Calculated properties

antifluorite K2PtCl6 (Fm-3m), (110) surface, 13.7 Å film; PBE0@PBE; VBM depth below vacuum: 8.47 eV